First-principles data

formula; space group; system; theory; calculated band gap E_g [eV]
monoclinic BaCa₄Te₂Se₃; Cm, No. 8; -; HSE; 2.5
monoclinic RuPd₃Ge₄; Pm, No. 6; -; HSE; 0.0
GeSi3; Pmmn; (100) surface, 7.8 Å film, hydrogen-capped; HSE; 1.8
orthorhombic IrPTe; Pmn2₁, No. 31; -; sX-LDA; 0.3
(100)-oriented orthorhombic Ba₂CaS₃ surface; Immm, No. 71; thickness t = 8.6 Å; HSE; 3.1
(110)-oriented cubic MgRuNiAl surface; F4̄3m, No. 216; thickness t = 8.4 Å; MVS; 0.0
AlGaS2Se; Cm; -; DD-r2SCANH; 2.5
(010)-oriented monoclinic Ga₅AlN₃Sb₃ surface; Cm, No. 8; thickness t = 16.7 Å; HSE; 1.2
orthorhombic Tl₂O₂ClBr; Pmm2, No. 25; sheet, layer count 2; HSE06+D3; 1.7
(001)-oriented monoclinic Ti₂NbPd₈ surface; C2/m, No. 12; thickness t = 6.0 Å; HSE; 0.0
BaLaFeO4; I4mm; (100) surface, 3.8 Å film; HSE; 3.6
BaAg2; P6/mmm; -; HSE; 0.0